Calculated properties

DFT (r2SCAN) gives AgCrSe2 in R-3m an E above hull of 33 meV per atom, an E<sub>coh</sub> of 3.40 eV/atom and a theoretical density of 6.63 g/cm³.